First-principles data

Task: estimate the PBEsol result for a (100)-oriented film of V<sub>2</sub>TiHfO<sub>8</sub> (about 10 Å thick (on the ordered crystal's own axes)).
Answer: work function 6.0 eV

Task: estimate the PET-OMat-S+D3(BJ) (machine-learned potential) result for LiNaCs<sub>2</sub>Te<sub>2</sub> in P-4m2, tetragonal.
Answer: elastic constant C44 5.66 GPa, Poisson's ratio (Hill average) 0.295, longitudinal speed of sound in a polycrystal 2.601 km/s, transverse speed of sound in a polycrystal 1.402 km/s and elastic Debye temperature 140.3 K